Computed values

* CrFe2S4 (P-1, no. 2): DFT (PBEsol) (remark: doubtful) mean density of states in a window of roughly ±0.4 eV centred on EF 0.823 states/eV per atom, highest spin moment of any atom 0.853 Bohr magnetons
* MnRu2PtNi4 (P4/mmm, no. 123), lattice parameters set to MnFe2PtNi4 values: r2SCAN meta-GGA mean density of states in a window of roughly ±0.2 eV centred on EF 1.175 states/eV per atom, spin polarization around the Fermi energy -17.13 %, highest spin moment of any atom 3.494 Bohr magnetons
* SrGeF (R-3m, no. 166), under +2.25% shear between [1-100] and [11-20]: r2SCAN meta-GGA electron band mass 0.09 m0
* CaVO2H (P4/mmm): SevenNet-l3i5 (machine-learned potential) (remark: doubtful: it relaxed to a cell whose proportions differ from the given one's by over 8%) G_Hill 37.65 GPa, Young's modulus (Voigt–Reuss–Hill average) 104.6 GPa, frequency of the highest optical mode at Γ in the computed cell 1994 cm-1, Poisson's ratio from the Hill-averaged bulk and shear moduli 0.389, speed of sound (longitudinal, polycrystalline) 7.542 km/s, transverse sound velocity vt of the polycrystalline aggregate 3.213 km/s
* Pt3TeSe3S2 (Cm, no. 8): optB86b-vdW mean density of states in a window of roughly ±0.2 eV centred on EF 0.200 states/eV per atom
* BiOI, two-dimensional crystal, biaxially strained in plane by +2.25%: DFT (PBEsol) ionization potential 6.45 eV
* Ca4PBiS (I4mm, no. 107), pressure: 1 GPa: PET-OMAD-S (machine-learned potential) average volume per atom 27.9 A^3/atom
* AgCu2Al4 (R-3m, no. 166): DFT (PBEsol) average volume per atom 16.3 A^3/atom
* Hf4CrC2Te (P-6m2, no. 187): PET-OMat-S (machine-learned potential) G_Hill 70.79 GPa, Young's modulus (Voigt–Reuss–Hill average) 178.9 GPa, elastic stiffness coefficient c11 228.6 GPa, elastic stiffness coefficient c12 69.70 GPa, elastic stiffness coefficient c13 86.53 GPa, elastic stiffness coefficient c33 192.8 GPa
* Hf2Pt2Co2ZnGa (P-4m2, no. 115), +2.25% [110] uniaxial strain: PBEsol+DMFT theoretical band-gap energy 0.00 eV
* stannite-type Cu2ZnSnSe4: vdW-DF-cx E_form -0.29 eV per atom; vs lab value: Cu2ZnSnSe4 (I-4): formation enthalpy = -391.91 kJ/mol (298 K, calorimetry from elements)
* VSn2S6 (C2/m, no. 12): r2SCAN meta-GGA mean density of states in a window of roughly ±0.2 eV centred on EF 0.137 states/eV per atom, spin polarization around the Fermi energy 82.18 %, highest spin moment of any atom 1.129 Bohr magnetons
* Ga3In2P2Sb3 (I-4m2): rMS-RPBEl theoretical band-gap energy 0.00 eV
* SrCuIn3 (I4mm): r²SCAN+D3(BJ)+SOC theoretical band-gap energy 0.00 eV
* TaAg2Cu (P4/mmm, no. 123): PET-OMat-S (machine-learned potential) average volume per atom 16.2 A^3/atom
* Hf2CrMn (Fm-3m, no. 225), -2% [111] uniaxial strain: DFT (PBEsol) average volume per atom 15.8 A^3/atom
* Cs2UO4 (Cmmm, no. 65): DFT (PBEsol) E_form -2.63 eV per atom; vs lab value: Cs2UO4 (I4/mmm): formation enthalpy = -1926.3 kJ/mol (298 K)
* Ag7Al3 (C2/m, no. 12): SevenNet-l3i5 (machine-learned potential) wavenumber of the lowest-lying optical phonon at the Brillouin zone centre (negative if imaginary) 33.93 cm-1
* CS14 (R-3m, no. 166), pressure: 1.5 GPa: r²SCAN0 theoretical band-gap energy 4.27 eV
* MoFe4Au (F-43m, no. 216), ε_biax = +1% in the (001) plane: r2SCAN meta-GGA (remark: doubtful) average volume per atom 13.3 A^3/atom
* MnFeS2 (P-4m2, no. 115): DFT-LDA (remark: doubtful) E_form -0.68 eV per atom
* HgCu7 (Fm-3m, no. 225): DFT (PBEsol) Poisson's ratio from the Hill-averaged bulk and shear moduli 0.383, speed of sound (longitudinal, polycrystalline) 4.373 km/s, transverse sound velocity vt of the polycrystalline aggregate 1.907 km/s, Debye temperature (elastic) 275.8 K
* Ba2CdAuZn4 (Pm, no. 6), lattice parameters set to Ca2CdAuZn4 values: r2SCAN meta-GGA mean density of states in a window of roughly ±0.2 eV centred on EF 0.486 states/eV per atom
* FeSn8 (P-62m, no. 189): AM05 average volume per atom 24.2 A^3/atom
* Au2CuSb4 (R-3m, no. 166): PET-OMat-S (machine-learned potential) E_form 0.02 eV per atom
* ordered Mg0.5Hg0.5Te (C2/c, no. 15): r2SCAN meta-GGA hole effective mass (harmonic mean over directions) 0.624 m0, G_Hill 10.65 GPa, Young's modulus (Voigt–Reuss–Hill average) 26.75 GPa, Poisson's ratio from the Hill-averaged bulk and shear moduli 0.256, speed of sound (longitudinal, polycrystalline) 2.320 km/s
* Pb2Hg2SSe3 (R3m): DFT (PBEsol) (remark: without LO-TO splitting) highest-frequency Γ mode without LO–TO splitting 181 cm-1
* MgHg3TeSe3 (Cm): PET-OMAD-S (machine-learned potential) wavenumber of the lowest-lying optical phonon at the Brillouin zone centre (negative if imaginary) 13.92 cm-1
* Pb2TiSiO6 (P4/mmm): TPSS hole effective mass (harmonic mean over directions) 0.388 m0
* PbHgZn2Te2Se2 (P1): r2SCAN meta-GGA average volume per atom 30.1 A^3/atom
* FeCuAl (P4/nmm, no. 129), up-up-down-down antiferromagnetic order: HSE06 hybrid DFT magnetization M 0.00 μ_B/atom
* Cu4LiAl (C2/m), +2% uniaxial strain along [001]: r2SCAN meta-GGA mean density of states in a window of roughly ±0.2 eV centred on EF 0.284 states/eV per atom, strain energy Es 1.318 meV atom⁻¹, uniaxial stress (tension positive) 0.830 GPa